Crystal  Symmetry  Case  Method  Remark  Result
Cd2Zn3S5  Cm  -  DFT-HSE06  -  computed band gap 2.64 eV
Pd₁₃Te₃  No. 227  -  r2SCAN+SOC  -  density of states within about 0.4 eV of the Fermi level 0.585 states/eV per atom
Y₃PtZn₂(10-10)  No. 164  8.5 Å film  DFT-HSE06  -  computed band gap 0.00 eV
Mg₄TeSe₃  No. 221  -  DFT-HSE06  -  computed band gap 2.00 eV
Ti₆Ta₂Mo(0001)  No. 147  11.2 Å film  DFT-r2SCAN  -  work function 3.44 eV
RuWNiCuAl4  Fmm2  -  PET-OMat-S (machine-learned potential)  -  volume 13.7 Å³/atom
Ir₄Cu₃O₁₂  No. 204  Au incorporated on the Cu sublattice, 1 in 6  optB88-vdW  doubtful: it includes the strain energy of another functional's geometry  substitution energy 1.63 eV
AuSn₃Sb  No. 1  neutral Sn self-interstitial, 30-atom cell  DFT-r2SCAN  -  density of states within about 0.4 eV of the Fermi level 0.427 states/eV per atom
Nb₄SnC₂P  No. 187  Al incorporated on the Sn sublattice, 1 in 4  DFT-PBEsol  -  substitution energy -0.10 eV
KRhF₆(11-20)  No. 166  7.5 Å film  BLYP  -  work function 7.54 eV
Ca4RhAg3  R-3m  neutral Ca interstitial, 32-atom cell  OFR2  -  density of states within about 0.4 eV of the Fermi level 0.519 states/eV per atom
La₂Ni₃Si₂(0 0 1)  No. 12  11.9 Å film  HISS+SOC  -  computed band gap 0.00 eV
SrPtGa  No. 187  neutral N interstitial defect, 24-atom cell  DFT-PBEsol  -  density of states within about 0.4 eV of the Fermi level 0.492 states/eV per atom
tistarite (Ti₂O₃)  -  Sn incorporated on the Ti sublattice, 1 in 16  DFT (LDA)  doubtful: it includes the strain energy of another functional's geometry  substitution energy 5.67 eV
LiN₃(11-20)  No. 166  8.1 Å film  sX-LDA  -  electron affinity 2.36 eV
CmAs  -  (001) slab, about 12 Å thick, with Sn for the outermost Cm  DFT-HSE06  -  net magnetic moment 1.73 μB/atom